Computed values

When gaseous AlMe(tBu)⁺ (singlet, cation of: (tert-butyl)(methyl)aluminium) is calculated with ωB97X-D3(BJ), the shortest Al–C bond length (central atom to ligand) is 1.909 angstrom, the longest Al–C distance from the central atom to a ligand is 1.948 angstrom and the C–Al–C angle is 180 deg.

We ran r2SCAN on an unrelaxed geometry taken from a crystal on gaseous Ru(C7H4BrO2)(acac)2 (C7H4BrO2 has SMILES O=c1ccc(Br)ccc1[O-]) (from the crystal with space group P21, 2 formula units per primitive cell) and found that its energy of the S = 3/2 state relative to the S = 1/2 state is 164 kJ/mol.

When the reaction Mo(PhEt)2 → C16H19Mo* + H* (by C-H scission; Mo(PhEt)2 = bis(ethylbenzene)molybdenum) at a full inhibitor layer of pyridine (bound by pyridine → C5H4N* + ½ H2; 4.7 per nm²) on clean W(110) (surface cell area 1.48 nm²) is calculated with r2SCAN+rVV10 (remark: the inhibitors move aside, over an unknown barrier), the Bader atomic charge of the W atom taking part in the reaction, at the transition state is 0.28 e, the Bader atomic charge of the C atom taking part in the reaction, at the transition state is -0.25 e and the Bader atomic charge of the H atom taking part in the reaction, at the transition state is -0.16 e.

We ran rev-vdW-DF2 on the reaction Ni(tmeda)* → Ni* + tmeda* on Ni-terminated δ-Ni2Si(100) (axes b < a < c) (tmeda: tetramethylethylenediamine) (remark: this method puts whole depositions too far uphill) and found that its surface reaction energy ΔE, each adsorbate in its own cell is 0.05 eV.

When Ge in an interstitial position (Ge<sub>i</sub>) in beta-Ga<sub>2</sub>O<sub>3</sub> (in the lowest-energy configuration along its migration path) is calculated with hybrid DFT (HSE06) (remark: a rival form or path lies close; not checked against measurements), the minimum principal component of the elastic dipole tensor, charge state +2, Fermi level at the valence band maximum (positive for expansion) is 20.2 eV, the elastic dipole tensor, middle principal component, q = +2, E<sub>F</sub> at VBM, positive if the defect expands the lattice is 20.8 eV and the largest elastic dipole eigenvalue at charge +2, Fermi energy at the valence-band maximum (positive if the lattice expands) is 24.3 eV.

We ran harmonic transition-state theory on optB88-vdW//rev-vdW-DF2 on SiHCl<sub>3</sub>(ads) → SiHCl<sub>2</sub>(ads) + Cl(ads) on Si-terminated NbSi<sub>2</sub>(10-12) (remark: the same calculation in rev-vdW-DF2 missed its lab check on barriers; the path may rise further; only an estimate, as no saddle converged) and found that its log10 of the forward rate constant in s⁻¹ at 200 °C is 10.7, its log10 of the forward rate constant in s⁻¹ at 300 °C is 10.9, its log10 of the forward rate constant in s⁻¹ at 400 °C is 11.1, its common logarithm of the rate constant of the back reaction in s⁻¹ per site, at 300 °C and unit coverages is 3.1 and its log10 of the reactive uptake coefficient per gas-surface collision at T = 300 °C is -1.0.

We ran harmonic transition-state theory on rev-vdW-DF2 on the β-Mo<sub>2</sub>N(001) surface reaction MoO<sub>2</sub>(NH<sub>2</sub>)Br<sub>2</sub>(ad) + H(ad) → MoO<sub>2</sub>(NH<sub>2</sub>)Br(ad) + HBr(ad) (Mo/N termination) (remark: this method missed its lab check on barriers; a much lower path may exist; only an estimate, as no saddle converged) and found that its base-10 logarithm of the per-site forward rate constant in s⁻¹ at 200 °C and unit coverages is -8.6, its base-10 logarithm of the per-site forward rate constant in s⁻¹ at 300 °C and unit coverages is -5.1, its base-10 logarithm of the per-site forward rate constant in s⁻¹ at 400 °C and unit coverages is -2.6 and its common logarithm of the rate constant of the back reaction in s⁻¹ per site, at 300 °C and unit coverages is 2.5.

We ran transition-state theory on optB88-vdW//r2SCAN+rVV10 on tetrakis(dimethylamido)hafnium adsorbed on a full inhibitor layer of CF3COOH (bound by CF3COOH + OH* → C2O2F3* + H2O; 4.2 per nm²), less one molecule per cell, on a-HfO<sub>2</sub> slab with 6.7 surface OH per nm² (surface cell area 1.19 nm²) (remark: not checked against measurements; one patch of a glass that a learned potential made; with estimated vibrations) and found that its Arrhenius activation energy E<sub>a</sub>,des for desorption of the intact molecule, T = 250 °C is 1.08 eV, its 150 °C rate constant for desorption as the intact molecule, as log10(k/s⁻¹) is 6.2, its 250 °C rate constant for desorption as the intact molecule, as log10(k/s⁻¹) is 8.7 and its 350 °C rate constant for desorption as the intact molecule, as log10(k/s⁻¹) is 10.4.

When interstitial O in Cu (Fm-3m) (most stable site, O next to 6 Cu, O taken from O2 gas) is calculated with PBEsol on rescaled r2SCAN geometries (remark: the same calculation in r2SCAN missed its lab check on heats of solution), the solution energy without ZPE correction is 0.24 eV and the energy of solution corrected for zero-point vibrations using r2SCAN frequencies is 0.27 eV.

We ran DFT (r2SCAN) on Ge-doped polar orthorhombic Hf<sub>0.5</sub>Zr<sub>0.5</sub>O<sub>2</sub> (Pca2₁) with Ge on 6.25% of cation sites (ε = -2% (biaxial), (111) film, Hf<sub>15</sub>Zr<sub>15</sub>Ge<sub>2</sub>O<sub>64</sub> SQS supercell, uniform P reversal along the tetragonal-mediated path) (remark: the same calculation in r2SCAN+rVV10 missed its lab check; the tetragonal structure is distorted; real films switch at far lower fields) and found that its intrinsic coercive field for forward switching, from the steepest slope of the energy path is 12.7 MV/cm and its backward-switching intrinsic E<sub>c</sub>, from the steepest gradient of the energy–polarization path is 8.4 MV/cm.

When the reaction SiH2Cl2(g) → SiH2Cl* + Cl* (dissociative adsorption; SiH2Cl goes to the Si atom and Cl to the Ga atom) at the two atoms of one dimer (bare Si and bare Ga) on otherwise H-passivated Si(001)-2×1 surface (2.36 nm² supercell) is calculated with transition-state theory on HSE06-D3(BJ)//r2SCAN+rVV10 (remark: r2SCAN+rVV10 missed its lab check on barriers), the log rate (base 10, s⁻¹ per free site) with the gas at 1 Torr as the initial state, at 400 °C is 1.9, the log rate (base 10, s⁻¹ per free site) with the gas at 1 Torr as the initial state, at 600 °C is 1.9, the log rate (base 10, s⁻¹ per free site) with the gas at 1 Torr as the initial state, at 800 °C is 1.9, the log rate (base 10, s⁻¹ per free site) with the gas at 1 Torr as the initial state, at 1000 °C is 2.0, the log₁₀ of the first-order rate constant for reaction from the adsorbed state, in s⁻¹, at 400 °C is 8.8 and the log₁₀ of the first-order rate constant for reaction from the adsorbed state, in s⁻¹, at 600 °C is 9.6.

We ran ωB97X-D3(BJ) on the transition state of the gas-phase abstraction Nb((CH3)3CN)(N(CH3)2)3 + H → Nb(CH3C(CH2)(CH3)N)(N(CH3)2)3 + H2 (on the doublet potential energy surface) and found that its C-H distance (breaking bond) is 1.40 angstrom, its C-H Mayer bond order (breaking bond) is 0.43, its forming-bond distance r(H–H) is 0.92 angstrom and its forming-bond H-H bond order (Mayer) is 0.56.